Within r²SCAN+rVV10, the reaction Si(OH)(OtBu)3 → C12H27O4Si* + H* (by O-H scission; Si(OH)(OtBu)3 = tris(tert-butoxy)(hydroxy)silane) at a full inhibitor layer of aniline (bound by aniline → C6H6N* + ½ H2; 1.9 per nm²) on Ru(0001) (clean surface) (supercell area of 1.57 nm²) (remark: not checked against measurements) is found to have an energy of the transition state with respect to the separated reactants of -0.71 eV, a barrier height measured from the adsorbed state of 0.86 eV, an ETS(inhibited) − ETS(uninhibited), each at its best site of 0.61 eV and a ΔEr for forming the adsorbed products from the non-interacting reactants of -1.67 eV.
The reaction [C4H9S]* + MoCl5 → Cl* + [C4H9S]MoCl4 at a full inhibitor layer of butanethiol (bound by BuSH → C4H9S* + ½ H2; 6.1 per nm²), less one molecule per cell, on W(110) (clean surface) (supercell area of 1.48 nm²) was studied in r²SCAN+rVV10 (remark: not checked against measurements; from a constrained structure, not a true saddle; the reference layer relaxed to a lower form; the top may be a constrained point on the way into the layer), where its energy of the transition state with respect to the separated reactants equals -1.21 eV.
Within optB88-vdW//r²SCAN+rVV10, the reaction O-[C3H9Si]* + ZrCp(NMe2)3 → O-Zr(C5H5)(NMe2)2* + [C3H9Si]NMe2 (ZrCp(NMe2)3 = (cyclopentadienyl)tris(dimethylamido)zirconium) at a full inhibitor layer of (dimethylamino)trimethylsilane (bound by SiMe3(NMe2) + H* → SiC3H9* + C2H7N; 2.5 per nm²), less one molecule per cell, on a-HfO2 (6.7 OH/nm²) (supercell area of 1.19 nm²) (remark: not checked against measurements; from a constrained structure, not a true saddle; one patch of a glass that a learned potential made) is found to have an energy of the transition state with respect to the separated reactants of 0.52 eV and a barrier height measured from the adsorbed state of 1.96 eV.
The reaction O-[C6H15Si]* + Ru(EtCp)2 → O-Ru(EtCp)* + [C6H15Si]EtCp (Ru(EtCp)2 = bis(ethylcyclopentadienyl)ruthenium) at a full inhibitor layer of (tert-butyl)(dimethylamino)dimethylsilane (bound by SiMe2(tBu)(NMe2) + H* → SiC6H15* + C2H7N; 2.1 per nm²) on a-SiO2 (4.1 OH/nm²) (supercell area of 1.45 nm²) was studied in HSE06-D3(BJ)//r²SCAN+rVV10 (remark: not checked against measurements; from a constrained structure, not a true saddle; one patch of a glass that a learned potential made; the slab has a lower form), where its energy of the transition state with respect to the separated reactants equals 5.55 eV and its barrier height measured from the adsorbed state equals 6.44 eV.